Simulation summary

| crystal | symmetry | case | theory | remark | result |
|---|---|---|---|---|---|
| α-cristobalite SiO2(101) slab with single (Q3) silanols at a coverage of 4.9 nm⁻² | - | Cl atom (in Cl3H2HfO3Ti; bonded to Ti; accepting an H bond from O; one of 3 alike) of the adsorbed product of the step Hf-O-H* + TiCl4 → Hf-O-TiCl3* + HCl (earlier: HfCl4 binds at O-H and loses Cl as HCl, then H2O replaces the grafted group's Cl with OH, releasing HCl (three times)), surface coverage 0.61 nm⁻² | r2SCAN+rVV10 | the product may have lower forms | internuclear distance of the chlorine-titanium bond 2.29 Å; r(H···A) as hydrogen-bond acceptor from O–H 2.53 Å; vertical offset Δz from the highest non-H atom of the pre-adsorption surface 1.8 Å |
| HfGeTe | P4/nmm | cell and coordinates from the r²SCAN meta-GGA | LAK + Boltzmann transport with a constant mean free path | not checked against measurements | orbital MR (B ⊥ I, Bλ = 100 T nm, three-axis average) 3.6 %; orbital MR (B ⊥ I, Bλ = 1000 T nm, three-axis average) 110 %; orbital contribution to the longitudinal magnetoresistance at Bλ = 100 T nm, averaged over x, y and z 3.1 %; orbital contribution to the longitudinal magnetoresistance at Bλ = 1000 T nm, averaged over x, y and z 58 % |
| clean TiN(100) surface | - | Si atom (in H9NSi3; bonded to 2 H and N, and to N of the surface) of reacted trisilylamine (rearranged), surface coverage 0.86 nm⁻² | r2SCAN ΔSCF on r2SCAN+rVV10 geometries | not checked against measurements; other products may be lower | shift in Si 2p3/2 binding energy from that of Si bonded to 3 H and N in SiH3(NSi2H6) vapor, after adding the surface's pre-adsorption work function -2.55 eV; initial-state part of the Si 2p3/2 shift (relative to Si bonded to 3 H and N in gaseous SiH3(NSi2H6), after adding the adsorbate-free surface's work function) -0.04 eV; final-state (screening) part of the Si 2p3/2 shift (relative to Si bonded to 3 H and N in gaseous SiH3(NSi2H6), after adding the adsorbate-free surface's work function) -2.51 eV |
| monoclinic HfO2 | - | chromium-for-hafnium substitution, total spin moment of 2 μB in the +2 charge state and 1 μB in the +1 charge state | HSE06 hybrid DFT | the same atoms are lower as another defect; the host also self-traps holes; from an extrapolated curve; such barriers missed their lab check, and real ones can be far lower | Marcus barrier for hole capture in charge state +1 0.13 eV |
| MoO2(CH3C(O)CC(CH3)O)(acac) adsorbed on Mo(110) | - | acac: acetylacetonate | r2SCAN+rVV10//rev-vdW-DF2 | the same calculation in rev-vdW-DF2 missed its lab check; close to its periodic image, so may depend on the cell's size | formation energy referenced to solid Mo and gas-phase CH4, H2O and H2 4.56 eV |
| NiSi | Pnma | free-standing 1.11 nm thick (001) film, 16-atomic-layer slab, both surfaces Si-terminated, unrelaxed spacing of 0.59 Å to the subsurface Ni layer, T = 300 K, transport along [100] | RPBE on rescaled r2SCAN geometries | not checked against measurements | width-normalized ballistic conductance at ΔE_F = -0.2 eV 7.01 G₀/nm; width-normalized ballistic conductance at ΔE_F = -0.1 eV 6.27 G₀/nm; width-normalized ballistic conductance at ΔE_F = +0.1 eV 6.40 G₀/nm; width-normalized ballistic conductance at ΔE_F = +0.2 eV 7.84 G₀/nm |
| H2O2 + SiH4 → H2O + SiH3(OH) (in water) | - | 1 molar in pure water, molecules treated as undissociated, explicit solvent omitted | ωB97M-V/SMD//B3LYP-D4 | checked against only a few measurements | reaction Gibbs energy Δ_rG at 25 °C -412.6 kJ/mol; electronic energy of reaction -430.5 kJ/mol |
| removal of one bromine atom from an isolated NBr3 molecule to leave NBr2 | - | - | PBE0-D3(BJ)//ωB97X-D3(BJ) | not checked against measurements | ΔE_diss(0 K) 1.08 eV |
| beta-Si3N4 | P63/m | O on N's site, charge -2, spin 1/2, on the N site with 3 Si at a mean 1.74 Å, about C1 symmetry, nucleus: Si with 4 N at 1.71 to 1.74 Å, 5.1 Å from the atom with the most spin | r2SCAN on HSE06 geometries | this charge is never the stable one; the isotropic part lacks core polarization | ²⁹Si isotropic hyperfine coupling constant -31.5 MHz; ²⁹Si dipolar hyperfine coupling T (A∥ = a_iso + 2T) -1.61 MHz |
| wz-GaN:Mg,Ta with 16.7% Mg and 8.33% Ta as percentages of all cation sites | - | zero stress, one Ga36Mg8Ta4N48 special quasirandom structure (SQS) | r2SCAN+rVV10 | not checked against measurements | lattice parameter a 3.232 Å; c-axis lattice constant 5.204 Å |
| initially bare Ge(100), with buckled dimers (p(2×2)), after adsorbing 15.6 F per nm² | - | removal of one surface atom as GeF3(g), 1.28 nm² cell | RPBE//r2SCAN+rVV10 | not checked against measurements; a rebuilt layer, which a real surface needn't reach; an upper bound | lowest removal energy found among the sites, with any ligands supplied by the surface 1.36 eV |
| amorphous InGaZnO4 generated with a cooling rate of 270 K/ps | - | O atom (bonded to 2 Ga and 1 Zn at 1.84 to 1.95 Å), pristine, quenched model 3 | HSE06 on r2SCAN geometries | such values missed their lab check; a learned potential made the glass | C_Q(¹⁷O) 4.24 MHz |
| Al3Ti | I4/mmm | titanium-site vacancy, D0_22 structure | r2SCAN + defect scattering theory | not checked against measurements | orientationally averaged specific residual resistivity (dilute limit) 39.1 μΩ cm per at.%; dilute-limit defect resistivity per at.% for current along a 34.9 μΩ cm per at.%; specific residual resistivity along the c axis (dilute limit) 47.5 μΩ cm per at.% |
| anatase TiO2 with 2 In for Ti and 2 Sb for Ti in 8 formula units | - | lowest arrangement found, stress-free, space group P2221, the ideal anatase cell's axes a ≤ b | PBEsol on r2SCAN+rVV10 geometries | this method missed its lab check | electronic dielectric constant along a 5.11; clamped-ion permittivity along the b axis 5.11; cc component of the high-frequency dielectric tensor ε_∞ 5.08 |
| reaction Mo(Cp)* → Mo* + (Cp)* on Si-terminated tetragonal MoSi2(112) | - | - | optB88-vdW//rev-vdW-DF2 | this method puts whole depositions too far uphill; the surface itself rearranges | reaction energy at infinite separation of the adsorbed species 2.18 eV |
| diamond cubic Si | - | migration of the bromine interstitial, path: the lowest for long-range travel, charge +1 | r2SCAN meta-GGA | a change of spin could lower the barrier; a rival form or path lies close; this method missed its lab check | energy barrier to migration with the cell volume changed hydrostatically by -1.5% 1.589 eV; energy barrier to migration with the cell volume changed hydrostatically by +1.5% 1.531 eV; minimum hopping barrier among orientations at ε_biaxial = -2% in the (001) plane 1.391 eV; minimum hopping barrier among orientations at ε_biaxial = +2% in the (001) plane 1.411 eV; minimum hopping barrier among orientations at ε = -1% under uniaxial stress σ ∥ [110] 1.575 eV; minimum hopping barrier among orientations at ε = +1% under uniaxial stress σ ∥ [110] 1.603 eV |
| CH3C(CH2)C(CH2)(CH3)O adsorbed on the Ru (10-11) facet | - | - | r2SCAN+rVV10//rev-vdW-DF2 | the same calculation in rev-vdW-DF2 missed its lab check | E_f [CH4(g)/H2O(g)/H2(g) reference] 3.82 eV |
| CH3C(C)CH(a) → CH3C(C)C(a) + H(a) on the Rh(111) facet | - | - | optB88-vdW//rev-vdW-DF2 | not checked against measurements | reaction energy at infinite separation of the adsorbed species 0.28 eV |
| non-crystalline In–Ga–Zn oxide with [In]:[Ga]:[Zn] = 3:1:1 | - | O atom (bonded to 4 In; 3.98 Å from the defect) at interstitial H (charge -1; as H on metal; nearest metals Ga at 1.7 Å, In at 1.8 Å, Zn at 2.7 Å, In at 3.2 Å and In at 3.3 Å) | LAK on r2SCAN geometries | such values missed their lab check; a learned potential made the glass; usually not the lowest form at this charge; the sign means little, as η is near 1 | C_Q(¹⁷O) 1.71 MHz |
| isolated Mg atom on substrate-free 1T-SnS2 single layer with a cross-layer S vacancy pair on nearest-neighbour top and bottom sites | - | transition-state structure for through-plane migration across the sheet | r2SCAN+rVV10 | - | energy required to deform the sheet 1.66 eV |
| a-Al2O3 with an OH site density of 7.2 sites/nm² | - | reaction Mo(CO)6 → Mo(CO)5* + CO at a full inhibitor layer of butanoic acid (bound by nPrCOOH + OH* → C4H7O2* + H2O; 4.5 per nm²), less one molecule per cell,, supercell area of 1.11 nm² | HSE06-D3(BJ)//r2SCAN+rVV10 | not checked against measurements; an unconfirmed saddle; one patch of a glass that a learned potential made; the reference layer relaxed to a lower form; the slab has a lower form | apparent barrier (transition state vs. separated reactants) 1.25 eV; barrier height measured from the adsorbed state 2.13 eV |
| surface decomposition of SiF3CH3* to SiF2CH3* + F* on the Si termination of TaSi2(10-12) | - | - | rev-vdW-DF2 | - | breaking Si-F bond distance at the TS 1.79 Å; absolute value of the transition-state imaginary frequency, frozen slab 88 1/cm; total net Bader charge of the adsorbed species in the TS geometry -0.33 e; ZPE correction to E_a,fwd -0.03 eV |
| HF + Si(NH2)3(OSiF3) → SiF4 + Si(OH)(NH2)3 (in water) | - | 1 molar in pure water, molecules treated as undissociated, explicit solvent omitted | PBE0-D3(BJ)/SMD//B3LYP-D4 | checked against only a few measurements; the continuum hydrates HF too weakly | reaction Gibbs energy Δ_rG at 25 °C -0.1 kJ/mol |
| H_N substitutional defect at the 180° DW on (10-10) in wz-AlN | - | IDB* zigzag inversion boundary, net charge +2 on the defect, defect density on the wall 1 per 93 Å² | r2SCAN on r2SCAN+rVV10 geometries | not checked against measurements; uncorrected for its images' field, which can attract the wall | binding energy of the defect to the domain wall, positive for attraction 0.519 eV; energy difference between the two domains (absolute value) 0.000 eV |
| Mo5SiB2 | I4/mcm | cell and coordinates from the r²SCAN meta-GGA | r2SCAN + Boltzmann transport with a constant mean free path | not checked against measurements | orbital MR (B ⊥ I, Bλ = 100 T nm, three-axis average) 4.4 %; orbital MR (B ⊥ I, Bλ = 1000 T nm, three-axis average) 62 %; orbital contribution to the longitudinal magnetoresistance at Bλ = 100 T nm, averaged over x, y and z 2.4 %; orbital contribution to the longitudinal magnetoresistance at Bλ = 1000 T nm, averaged over x, y and z 25 % |
| polar orthorhombic (Pca21) Hf0.5Zr0.5O2 with Mg on 3.12% of the cation sites and compensating vacancies on 1.56% of the O sites | - | (111) film at -3% biaxial strain, one quasi-random Zr16Hf15MgO63 cell | r2SCAN+rVV10 | - | ECN(Mg) 5.5; average length of bonds to Mg 2.067 Å; ECN(Hf) 6.7; average length of bonds to Hf 2.106 Å; ECN(Zr) 6.7; average length of bonds to Zr 2.122 Å |
| fcc Ir(111) under a graphene monolayer | - | periodic surface cell of 102 Å² | PBEsol with spin–orbit coupling + Boltzmann transport | the same calculation in r2SCAN missed its lab check | degree of diffuse electron scattering, 1 - p (0 when purely specular) 0.500; thickness-normalised excess resistivity Δρ·d for one surface of a thick film 3.12 μΩ cm nm |
| reaction ScBr* → Sc* + Br* on Al/Sc-terminated Al3Sc(111) precovered with 12.1 N per nm² | - | A = 1.16 nm² | RPBE//rev-vdW-DF2 | the layer has a lower arrangement that the search missed; the barrier may be too high, as the path starts above the reactants' lowest state; the saddle has no imaginary mode on a rigid slab; the surface itself rearranges; the layer rearranges into a higher form than its reference, and a lower one may exist; may include a further rebuilding of the surface | transition-state energy relative to that on the clean surface, both referenced to the gas phase -2.43 eV |
| gas-phase dissociation AlH(iPr) → AlH + iPr | - | - | ωB97M-V//ωB97X-D3(BJ) | not checked against measurements | ΔE_diss(0 K) 1.38 eV |
| wurtzite AlN | P6_3mc | arsenic-for-aluminum substitution, charge +1, spin 1/2, about Cs symmetry, nucleus: Al with 4 N at 1.88 to 1.90 Å, 4.68 Å from the atom with the most spin, mean of 2 alike | HSE06 hybrid DFT | this charge is never the stable one; rough, as it's sensitive to the k-mesh; the isotropic part lacks core polarization | ²⁷Al principal hyperfine constant A_ii (smallest in magnitude) 7.34 MHz; intermediate-magnitude principal value of the ²⁷Al hyperfine tensor 7.44 MHz; principal ²⁷Al hyperfine coupling of largest magnitude 8.37 MHz |
| Cu(111) (clean surface) | - | RuO4 adsorbed on a full inhibitor layer of methanethiol (bound by MeSH → CH3S* + ½ H2; 6.1 per nm²), less one molecule per cell,, 10 Pa gas pressure, 1.48 nm² cell | transition-state theory on r2SCAN+rVV10 | not checked against measurements; the inhibitors move aside, over an unknown barrier; with estimated vibrations | log10 θ_eq of the intact molecule at 250 °C, neglecting reactions 0.0 |
| gas-phase reaction In(OH)2 → In(OH) + OH | - | - | a collision-limit estimate on r2SCAN-D4//PBE0-D3(BJ) | not checked against measurements | upper bound on log10(k∞/s⁻¹) at 200 °C -3.7; upper bound on log10(k∞/s⁻¹) at 300 °C -0.1; upper bound on log10(k∞/s⁻¹) at 400 °C 2.3 |